Simulation summary

1. Pd12Pt3In in P4/mmm: DFT-r2SCAN unsigned on-site spin magnetic moment (Pd, w/ SOC) 0.05 μ_B, unsigned on-site spin magnetic moment (Pt, w/ SOC) 0.06 μ_B, total spin magnetic moment with spin-orbit coupling 0.79 μB per formula unit
2. Ta14V in P4_2/mnm: DFT-r2SCAN V-site V_zz 1.51 ×10²¹ V/m², (V_xx − V_yy)/V_zz at the V site 0.80, size of the V NMR quadrupolar coupling C_Q 1.89 MHz, V NQR frequency ν_NQR (highest line) 0.378 MHz
3. FrCu2Cl3 in Cmcm: r2SCAN+rVV10 electron effective mass for density of states calculations 0.38 mₑ, N_C (300 K) 5.9e+18 cm⁻³, energy difference between the first and second conduction bands 2.07 eV, m_h 6.1 mₑ, valence band DOS mass 4.8 mₑ, N_v at 300 K 2.7e+20 cm⁻³
4. C14H13AgClN5O4 in P2_1/m: r2SCAN+rVV10 mean Bader basin volume V_Bader of Ag 21.9 Å3, mean Bader basin volume V_Bader of C 9.8 Å3, mean Bader basin volume V_Bader of O 16.5 Å3, mean Bader basin volume V_Bader of N 15.4 Å3, mean Bader basin volume V_Bader of H 5.9 Å3, mean Bader basin volume V_Bader of Cl 5.5 Å3